Simulation summary

Task: estimate the r2SCAN result for an O atom (bonded to 1 In and 2 Ga; 3.74 Å from the defect) (the lower in shift of 2 such) at interstitial H (charge +1; as a hydroxyl; nearest metals Ga at 2.4 Å, In at 2.5 Å, In at 2.5 Å, Zn at 2.7 Å and Ga at 2.9 Å) in amorphous phase of In-Ga-Zn-O with 1:3:2 cation stoichiometry (remark: not checked against measurements; a learned potential made the glass; without the cell's charged background, about 0.2 eV higher per unit of positive charge; with the core hole its sign may differ).
Answer: ΔEB(O 1s, initial state) with respect to the pristine-film O average 0.04 eV and ΔEB(O 1s, initial state) with respect to the same site in the defect-free cell -0.05 eV

Task: estimate the r2SCAN result for an O atom (bonded to 3 Ga; 2.86 Å from the defect) at an O vacancy holding one H (charge -1; as H on metal; the missing O was bonded to 3 Ga; nearest metals Ga at 1.4 Å, Ga at 1.9 Å, Ga at 2.0 Å, Ga at 3.2 Å and Ga at 3.5 Å) in a-In-Ga-O (cation ratio In:Ga = 1:5) (remark: not checked against measurements; a learned potential made the glass; metals trap two of the electrons, and in HSE06 such forms are almost never as stable as charge +1; without the cell's charged background, about 0.2 eV higher per unit of positive charge; with the core hole its sign may differ).
Answer: ΔEB(O 1s, initial state) with respect to the pristine-film O average -0.05 eV and ΔEB(O 1s, initial state) with respect to the same site in the defect-free cell -0.12 eV

Task: estimate the r2SCAN result for an O atom (bonded to 2 In and 1 Zn; 3.61 Å from the defect) at an O vacancy with one H 2.6 Å away (charge -1; as H on metal; the missing O was bonded to 2 In and 1 Zn; the metals nearest to the vacant site are In at 1.5 Å, In at 1.9 Å, Zn at 3.3 Å, Zn at 3.4 Å and Zn at 3.5 Å) in low-density amorphous InGaZnO4 (5.53 g/cm³) (remark: not checked against measurements; a learned potential made the glass; the structure isn't a minimum in HSE06; metals trap two of the electrons, and in HSE06 such forms are almost never as stable as charge +1; without the cell's charged background, about 0.2 eV higher per unit of positive charge; with the core hole its sign may differ).
Answer: ΔEB(O 1s, initial state) with respect to the pristine-film O average -0.29 eV and ΔEB(O 1s, initial state) with respect to the same site in the defect-free cell 0.33 eV

Q: What does r2SCAN give for an O atom (bonded to 2 Ga and 1 Zn; 2.94 Å from the defect) at interstitial H (charge -1; as H on metal; nearest metals Ga at 1.5 Å, Ga at 3.3 Å, Zn at 3.3 Å, Ga at 3.3 Å and Ga at 3.4 Å) in a-Ga-Zn-O (cation ratio Ga:Zn = 2:1) (remark: not checked against measurements; a learned potential made the glass; usually not the lowest form at this charge; includes a lasting rearrangement of the glass; without the cell's charged background, about 0.2 eV higher per unit of positive charge; with the core hole its sign may differ)?
A: The ΔEB(O 1s, initial state) with respect to the pristine-film O average is -0.30 eV and the ΔEB(O 1s, initial state) with respect to the same site in the defect-free cell is 0.02 eV.

Task: estimate the r2SCAN result for an O atom (bonded to 2 In, 1 Ga and 1 Zn; 2.82 Å from the defect) at an O vacancy holding one H (charge -1; as H on metal; the missing O was bonded to 2 In and 2 Zn; nearest metals Zn at 1.7 Å, Zn at 1.9 Å, In at 2.4 Å, Zn at 2.5 Å and Ga at 3.2 Å) in amorphous In-Ga-Zn oxide (In:Ga:Zn = 3:1:1) (remark: not checked against measurements; a learned potential made the glass; it may ionize in a larger cell; metals trap two of the electrons, and in HSE06 such forms are almost never as stable as charge +1; includes a lasting rearrangement of the glass; without the cell's charged background, about 0.2 eV higher per unit of positive charge; with the core hole its sign may differ).
Answer: ΔEB(O 1s, initial state) with respect to the pristine-film O average 0.26 eV and ΔEB(O 1s, initial state) with respect to the same site in the defect-free cell 0.06 eV

Q: What does r2SCAN give for an O atom (bonded to 2 In and 2 Zn; 3.66 Å from the defect) at an O vacancy (charge +2; the missing O was bonded to 3 In and 1 Ga; nearest metals In at 2.2 Å, In at 2.3 Å, In at 2.5 Å, Ga at 2.6 Å and Ga at 3.1 Å) in amorphous phase of In-Ga-Zn-O with 2:1:3 cation stoichiometry (remark: not checked against measurements; a learned potential made the glass; without the cell's charged background, about 0.2 eV higher per unit of positive charge; with the core hole its sign may differ)?
A: The ΔEB(O 1s, initial state) with respect to the pristine-film O average is -0.09 eV and the ΔEB(O 1s, initial state) with respect to the same site in the defect-free cell is 0.23 eV.

Task: estimate the r2SCAN result for an O atom (bonded to 3 In and 1 Ga; 3.30 Å from the defect) at an O vacancy (charge 0; the missing O was bonded to 1 Ga and 3 Zn; nearest metals Zn at 1.6 Å, Ga at 1.7 Å, Zn at 2.3 Å, Zn at 2.5 Å and In at 3.2 Å) in amorphous phase of In-Ga-Zn-O with 3:2:1 cation stoichiometry (remark: not checked against measurements; a learned potential made the glass; with the core hole its sign may differ).
Answer: ΔEB(O 1s, initial state) with respect to the pristine-film O average -0.01 eV and ΔEB(O 1s, initial state) with respect to the same site in the defect-free cell -0.31 eV

Q: What does r2SCAN give for an O atom (bonded to 2 In and 1 Ga; 3.70 Å from the defect) at interstitial H (charge -1; as a hydroxyl; nearest metals Ga at 2.4 Å, In at 2.6 Å, In at 2.7 Å, In at 2.8 Å and In at 2.9 Å) in a-In-Ga-O (cation ratio In:Ga = 3:1) (remark: not checked against measurements; a learned potential made the glass; metals trap two of the electrons, and in HSE06 such forms are almost never as stable as charge +1; includes a lasting rearrangement of the glass; without the cell's charged background, about 0.2 eV higher per unit of positive charge; with the core hole its sign may differ)?
A: The ΔEB(O 1s, initial state) with respect to the pristine-film O average is 0.48 eV and the ΔEB(O 1s, initial state) with respect to the same site in the defect-free cell is 0.13 eV.

Task: estimate the r2SCAN result for an O atom (bonded to 3 In and 1 Ga; 2.36 Å from the defect) at an O vacancy holding two H (charge +2; as one H on metal and a hydroxyl; the missing O was bonded to 2 In and 1 Ga; nearest metals Ga at 1.9 Å, In at 2.2 Å, In at 2.2 Å, In at 3.4 Å and In at 3.7 Å) in a-In-Ga-O (cation ratio In:Ga = 2:1) (remark: not checked against measurements; a learned potential made the glass; without the cell's charged background, about 0.2 eV higher per unit of positive charge; with the core hole its sign may differ).
Answer: ΔEB(O 1s, initial state) with respect to the pristine-film O average 0.31 eV and ΔEB(O 1s, initial state) with respect to the same site in the defect-free cell 0.34 eV

Q: What does r2SCAN give for an O atom (bonded to 2 In and 2 Zn; 3.18 Å from the defect) at an O vacancy (charge +2; the missing O was bonded to 2 In and 2 Zn; nearest metals In at 2.2 Å, Zn at 2.5 Å, Zn at 2.5 Å, Zn at 2.9 Å and Zn at 3.2 Å) in amorphous phase of In-Ga-Zn-O with 5:1:6 cation stoichiometry (remark: not checked against measurements; a learned potential made the glass; includes a lasting rearrangement of the glass; without the cell's charged background, about 0.2 eV higher per unit of positive charge; with the core hole its sign may differ)?
A: The ΔEB(O 1s, initial state) with respect to the pristine-film O average is 0.32 eV and the ΔEB(O 1s, initial state) with respect to the same site in the defect-free cell is 0.30 eV.

Task: estimate the r2SCAN result for an O atom (bonded to 1 Ga and 2 Zn; to 2 Ga and 1 Zn without the defect; 3.60 Å from the defect) at interstitial H (charge -1; as a hydroxyl; nearest metals Ga at 2.3 Å, Ga at 2.5 Å, Ga at 2.5 Å, Zn at 3.0 Å and Zn at 3.5 Å) in amorphous Ga-Zn oxide (Ga:Zn = 1:2) (remark: not checked against measurements; a learned potential made the glass; metals trap two of the electrons, and in HSE06 such forms are almost never as stable as charge +1; without the cell's charged background, about 0.2 eV higher per unit of positive charge; with the core hole its sign may differ).
Answer: ΔEB(O 1s, initial state) with respect to the pristine-film O average -0.65 eV and ΔEB(O 1s, initial state) with respect to the same site in the defect-free cell -0.75 eV

Q: What does r2SCAN give for an O atom (bonded to 3 Ga; 3.73 Å from the defect) at interstitial H (charge +1; as a hydroxyl; nearest metals Ga at 2.3 Å, Ga at 2.8 Å, Ga at 2.9 Å, Zn at 2.9 Å and Ga at 3.1 Å) in a-Ga-Zn-O (cation ratio Ga:Zn = 5:1) (remark: not checked against measurements; a learned potential made the glass; without the cell's charged background, about 0.2 eV higher per unit of positive charge; with the core hole its sign may differ)?
A: The ΔEB(O 1s, initial state) with respect to the pristine-film O average is 0.91 eV and the ΔEB(O 1s, initial state) with respect to the same site in the defect-free cell is 0.16 eV.